First-principles data

[r2SCAN] O8Ti3Zn2 (C2/m): K/G = 3.01, longitudinal wave speed c_L = 7.00 km/s, transverse sound velocity = 3.36 km/s, Debye sound velocity v_D = 3.78 km/s, Debye temperature θ_D = 504 K, κ_ph,min = 1.5 W m⁻¹ K⁻¹
[r2SCAN] MgRhSm4 (F-43m) (remark: metallic, and in good metals electrons carry most of the heat): K/G = 2.16, longitudinal wave speed c_L = 3.45 km/s, transverse sound velocity = 1.84 km/s, Debye sound velocity v_D = 2.06 km/s, Debye temperature θ_D = 201 K, κ_ph,min = 0.43 W m⁻¹ K⁻¹
[r2SCAN] Al9GdNi3 (R32) (remark: metallic, and in good metals electrons carry most of the heat): K/G = 1.32, longitudinal wave speed c_L = 7.01 km/s, transverse sound velocity = 4.31 km/s, Debye sound velocity v_D = 4.75 km/s, Debye temperature θ_D = 562 K, κ_ph,min = 1.4 W m⁻¹ K⁻¹
[r²SCAN+rVV10] InTe2Y3 (Immm) (remark: metallic, and in good metals electrons carry most of the heat): K/G = 1.79, longitudinal wave speed c_L = 4.20 km/s, transverse sound velocity = 2.37 km/s, Debye sound velocity v_D = 2.64 km/s, Debye temperature θ_D = 255 K, κ_ph,min = 0.52 W m⁻¹ K⁻¹
[r2SCAN] Ta5Au (Cmmm) (remark: metallic, and in good metals electrons carry most of the heat): K/G = 3.08, longitudinal wave speed c_L = 4.16 km/s, transverse sound velocity = 1.98 km/s, Debye sound velocity v_D = 2.23 km/s, Debye temperature θ_D = 254 K, κ_ph,min = 0.66 W m⁻¹ K⁻¹
[r2SCAN] SrRhCu2 (R-3m) (remark: metallic, and in good metals electrons carry most of the heat): K/G = 2.58, longitudinal wave speed c_L = 4.14 km/s, transverse sound velocity = 2.09 km/s, Debye sound velocity v_D = 2.34 km/s, Debye temperature θ_D = 257 K, κ_ph,min = 0.63 W m⁻¹ K⁻¹
[r²SCAN+rVV10] Zn3Te2Se (Cc): K/G = 2.13, longitudinal wave speed c_L = 4.05 km/s, transverse sound velocity = 2.18 km/s, Debye sound velocity v_D = 2.43 km/s, Debye temperature θ_D = 244 K, κ_ph,min = 0.53 W m⁻¹ K⁻¹
[r2SCAN] Ag2BiGa2 (I4/mmm) (remark: metallic, and in good metals electrons carry most of the heat): K/G = 4.83, longitudinal wave speed c_L = 3.15 km/s, transverse sound velocity = 1.27 km/s, Debye sound velocity v_D = 1.44 km/s, Debye temperature θ_D = 156 K, κ_ph,min = 0.42 W m⁻¹ K⁻¹
[r2SCAN] Sc5Pd4Au (P4/mmm) (remark: metallic, and in good metals electrons carry most of the heat): K/G = 3.09, longitudinal wave speed c_L = 4.72 km/s, transverse sound velocity = 2.24 km/s, Debye sound velocity v_D = 2.53 km/s, Debye temperature θ_D = 286 K, κ_ph,min = 0.74 W m⁻¹ K⁻¹
[r2SCAN] K2Na2Nb2Nd4O13 (C2/c): K/G = 1.99, longitudinal wave speed c_L = 5.39 km/s, transverse sound velocity = 2.96 km/s, Debye sound velocity v_D = 3.29 km/s, Debye temperature θ_D = 394 K, κ_ph,min = 1.0 W m⁻¹ K⁻¹
[r2SCAN] Y2Ni12P7 (P-6) (remark: metallic, and in good metals electrons carry most of the heat): K/G = 2.34, longitudinal wave speed c_L = 6.39 km/s, transverse sound velocity = 3.33 km/s, Debye sound velocity v_D = 3.73 km/s, Debye temperature θ_D = 482 K, κ_ph,min = 1.4 W m⁻¹ K⁻¹
[r2SCAN] La2PdSn3 (Cm) (remark: metallic, and in good metals electrons carry most of the heat): K/G = 2.42, longitudinal wave speed c_L = 3.74 km/s, transverse sound velocity = 1.93 km/s, Debye sound velocity v_D = 2.16 km/s, Debye temperature θ_D = 215 K, κ_ph,min = 0.47 W m⁻¹ K⁻¹
[r2SCAN] h-BN-type zinc oxide: K/G = 3.45, longitudinal wave speed c_L = 5.99 km/s, transverse sound velocity = 2.74 km/s, Debye sound velocity v_D = 3.09 km/s, Debye temperature θ_D = 409 K, κ_ph,min = 1.3 W m⁻¹ K⁻¹ [measured: ZnO (P63mc): longitudinal speed of sound 6.4 km/s (300 K); ZnO (ZnO structure, P63mc): transverse speed of sound 2.8 km/s (polycrystal); ZnO (wurtzite, P63mc): Debye temperature 416 K (extrapolated to 0 K)]
[r2SCAN] CaGe2MnRu (I-4m2) (remark: metallic, and in good metals electrons carry most of the heat): K/G = 1.78, longitudinal wave speed c_L = 5.15 km/s, transverse sound velocity = 2.92 km/s, Debye sound velocity v_D = 3.24 km/s, Debye temperature θ_D = 369 K, κ_ph,min = 0.89 W m⁻¹ K⁻¹
[r²SCAN+rVV10] Sn3AsSe2 (I4/mmm) (remark: metallic, and in good metals electrons carry most of the heat): K/G = 2.05, longitudinal wave speed c_L = 3.87 km/s, transverse sound velocity = 2.10 km/s, Debye sound velocity v_D = 2.35 km/s, Debye temperature θ_D = 237 K, κ_ph,min = 0.52 W m⁻¹ K⁻¹
[r2SCAN] Au2Ca7Rh2 (Imm2) (remark: metallic, and in good metals electrons carry most of the heat): K/G = 2.20, longitudinal wave speed c_L = 3.73 km/s, transverse sound velocity = 1.99 km/s, Debye sound velocity v_D = 2.22 km/s, Debye temperature θ_D = 222 K, κ_ph,min = 0.48 W m⁻¹ K⁻¹
[r2SCAN] LiTa3O8 (C2/c): K/G = 1.73, longitudinal wave speed c_L = 5.09 km/s, transverse sound velocity = 2.91 km/s, Debye sound velocity v_D = 3.23 km/s, Debye temperature θ_D = 427 K, κ_ph,min = 1.2 W m⁻¹ K⁻¹
[r2SCAN] CdO4Pd3 (Pm-3n): K/G = 4.11, longitudinal wave speed c_L = 5.45 km/s, transverse sound velocity = 2.33 km/s, Debye sound velocity v_D = 2.64 km/s, Debye temperature θ_D = 344 K, κ_ph,min = 1.1 W m⁻¹ K⁻¹
[r2SCAN] CaPZn (C2/m): K/G = 1.86, longitudinal wave speed c_L = 5.48 km/s, transverse sound velocity = 3.06 km/s, Debye sound velocity v_D = 3.41 km/s, Debye temperature θ_D = 367 K, κ_ph,min = 0.85 W m⁻¹ K⁻¹
[r2SCAN] Ni7Si2Y3 (R-3m) (remark: metallic, and in good metals electrons carry most of the heat): K/G = 2.26, longitudinal wave speed c_L = 5.64 km/s, transverse sound velocity = 2.97 km/s, Debye sound velocity v_D = 3.32 km/s, Debye temperature θ_D = 406 K, κ_ph,min = 1.1 W m⁻¹ K⁻¹
[r2SCAN] GaSbTa6 (Pm-3) (remark: metallic, and in good metals electrons carry most of the heat): K/G = 3.61, longitudinal wave speed c_L = 4.24 km/s, transverse sound velocity = 1.91 km/s, Debye sound velocity v_D = 2.15 km/s, Debye temperature θ_D = 245 K, κ_ph,min = 0.66 W m⁻¹ K⁻¹
[r2SCAN] Ti4FeZn3 (P4/mmm) (remark: metallic, and in good metals electrons carry most of the heat): K/G = 2.06, longitudinal wave speed c_L = 5.71 km/s, transverse sound velocity = 3.10 km/s, Debye sound velocity v_D = 3.46 km/s, Debye temperature θ_D = 418 K, κ_ph,min = 1.1 W m⁻¹ K⁻¹
[r2SCAN] CoMn2RhSi2Ti2 (P-4m2): K/G = 1.67, longitudinal wave speed c_L = 7.67 km/s, transverse sound velocity = 4.43 km/s, Debye sound velocity v_D = 4.91 km/s, Debye temperature θ_D = 639 K, κ_ph,min = 1.8 W m⁻¹ K⁻¹
[r2SCAN] NbFe3Al2 (C2/m) (remark: metallic, and in good metals electrons carry most of the heat): K/G = 1.73, longitudinal wave speed c_L = 5.76 km/s, transverse sound velocity = 3.29 km/s, Debye sound velocity v_D = 3.65 km/s, Debye temperature θ_D = 460 K, κ_ph,min = 1.2 W m⁻¹ K⁻¹